Simulation summary

monoclinic SnGa2Cd3O8 (Cm), (100) biaxial strain, ε = -1% by MACE-MPA-0 (machine-learned potential) => V/N 13 Å³ per atom